First-principles data

Formula	System	Functional	Remark	Result
the reaction Rh(chd)* → Rh(cyclo[CH2CHCHCHCHCH])* + H* on Rh(100)	chd: 1,3-cyclohexadiene	harmonic transition-state theory on RPBE//rev-vdW-DF2	-	log10 of the forward rate constant in s⁻¹ at 200 °C 6.2; log10 of the forward rate constant in s⁻¹ at 300 °C 7.4; log10 of the forward rate constant in s⁻¹ at 400 °C 8.3
reaction Mo((CH₃)₃CN)2Cl₂* → Mo((CH₃)₃CN)2Cl* + Cl* on Mo(110) precovered with 14.3 Al per nm²	1.75 nm² of surface per periodic cell	harmonic transition-state theory on RPBE//rev-vdW-DF2	an adsorbed state may be short-lived; it may split as it lands; may be too fast, as any rise to the separated fragments isn't counted	log10 of the forward rate constant in s⁻¹ at 200 °C 13.0; log10 of the forward rate constant in s⁻¹ at 300 °C 13.1; log10 of the forward rate constant in s⁻¹ at 400 °C 13.1
decomposition of surface-bound IrF₃ to surface-bound IrF₂ and fluorine adatom on Ir(100)	-	harmonic transition-state theory on RPBE//rev-vdW-DF2	further bonds break past the saddle	log10 of the forward rate constant in s⁻¹ at 200 °C 10.0; log10 of the forward rate constant in s⁻¹ at 300 °C 10.6; log10 of the forward rate constant in s⁻¹ at 400 °C 11.1; log10 of the site-normalized backward rate constant in s⁻¹ at unit coverages, 300 °C 4.3